GaAlSe2 (P-6m2); PBEsol+D3(BJ); mh* (harmonic average over directions): 0.275 m0
Ca2PN3 (Cmce); optPBE-vdW (remark: doubtful); mh* (harmonic average over directions): 0.757 m0
C6H5FN2S2 (#14); DFT (LDA) (remark: doubtful); mh* (harmonic average over directions): 4.073 m0
Mg2HgZn2Te5 (#160); DFT (r2SCAN); mh* (harmonic average over directions): 0.267 m0